Simulation summary

At the PBEsol level, AlGa2PAs2 in C2, monoclinic (+1.5% biaxial strain parallel to (001)) shows a calculated smallest direct gap of 1.036 eV.
According to PBE, Al6CoRh3Ru2 in Pmmm, orthorhombic (uniaxial strain ∥ [001]: -2%) has a density of states within about 0.4 eV of the Fermi level of 0.332 states/eV per atom, an energy relative to the unstrained cell of 4.887 meV/atom and a uniaxial stress, positive in tension of -5.902 GPa.